Calculated properties

- La2GdO4Br in #123: r2SCAN+rVV10 (remark: the magnetic order is undecided) maximum local moment m_max 6.90 μB, saturation magnetization 0.00 T, E(lowest non-FM order) − E(FM) -0.3 meV per magnetic atom
- NaFeIr2O8 in #3: r2SCAN+U calculated energy band gap 0.0 eV
- InIr2Te4 in #12: r2SCAN+rVV10 volume 28 Å³ per atom
- LaAuO2 in Pbcm: r2SCAN net spin moment 0.0 Bohr magnetons per atom
- Cr3As in #223: PBE bulk modulus B 235 GPa
- Cs2RbBiF6 in #14: r2SCAN crystallographic density Dx 4.81 g/cm3, energy above the lowest-energy combination of other phases -5 meV/atom, cohesive energy 3.81 eV atom⁻¹
- RbCuSb2Te4 in #63: r2SCAN+rVV10 crystallographic density Dx 5.82 g/cm3, cohesive energy 2.90 eV atom⁻¹
- Ba2PdMoO6 in Fm-3m: PBE ΔEf -2.1 eV atom⁻¹
- TiVC2 in #166: PBE volume 10 Å³ per atom
- cotunnite TiO2: r2SCAN crystallographic density Dx 5.18 g/cm3, energy above the lowest-energy combination of other phases 266 meV/atom, cohesive energy 6.52 eV atom⁻¹ [experimental value: TiO2 (phase not stated): cohesive energy 456 kcal/mol (total bonding energy per mole of formula units); TiO2 (rutile, P42/mnm): density 4260 kg/m³ (298 K)]
- Ni5SnSiP3 in Cmc21: r2SCAN centroid of the occupied nickel d states -2.91 eV
- Tl2MgHfS4 in #15: r2SCAN+rVV10 crystallographic density Dx 6.74 g/cm3, energy above the lowest-energy combination of other phases 13 meV/atom, cohesive energy 4.48 eV atom⁻¹
- C40 TaSi2 in #181: r2SCAN net spin moment 0.0 Bohr magnetons per atom
- TiNi6Al in Fm-3m: r2SCAN (remark: the magnetic order is undecided) maximum local moment m_max 0.16 μB, saturation magnetization 0.09 T, modulus of the electron spin polarization P(EF) 72 %, E(lowest non-FM order) − E(FM) 4 meV per magnetic atom
- SnP2Se2S4 in #1: HSE06 calculated smallest direct band-gap energy Eg,dir 1.85 eV
- LaAu2Ge2 in I4/mmm: PBE crystallographic density Dx 10.51 g/cm3, cohesive energy 4.17 eV atom⁻¹, D(EF) 0.30 per eV per atom
- Fe5Ge2Te2 in #164: r2SCAN ΔEf 0.0 eV atom⁻¹
- zircon-type ScVO4 in #141: r2SCAN crystallographic density Dx 3.78 g/cm3, cohesive energy 6.48 eV atom⁻¹ [experimental value: density 3600 kg/m³]
- CuFeO2 in #33, transition: Néel: r2SCAN fit to orders Curie-Weiss temperature from energy mapping -1219 K, spin-wave bandwidth (total-energy mapping method) 125 meV, magnon velocity vm by energy-mapping analysis 36.4 km s⁻¹
- Co2AlGe2 in #164: r2SCAN modulus of rigidity (G) 74 GPa, tensile modulus 192 GPa
- Mn4AuAl in #123: r2SCAN volume 15 Å³ per atom
- CsLaS2 in R-3m: PBE net spin moment 0.0 Bohr magnetons per atom
- SrZn2 in #129: r2SCAN net spin moment 0.0 Bohr magnetons per atom
- CsHg in P-1: PBE net spin moment 0.0 Bohr magnetons per atom